Computed values

Pca2_1 Hf0.5Zr0.5O2 (111) slab in vacuum (6 cation layers), polar axis c, Hf and Zr in alternate planes, with 1 × (OH⁻ added on the positive face and H⁺ added on the negative face), doped with 2 Y for Hf and 1 O vacancy per 45 Å² cell, dopants in the outermost cation layer at the polarization's positive face by r2SCAN+rVV10 (remark: not checked against measurements; includes a lasting rearrangement of the host) → mean effective coordination number of Y 6.05, mean bond length of Y 2.298 Å, mean Bader charge of Y 2.25 e, shortest distance from Y to Y 3.51 Å, shortest distance from Y to O vacancy 3.48 Å, mean change in the bond vectors far from the dopants 0.00 Å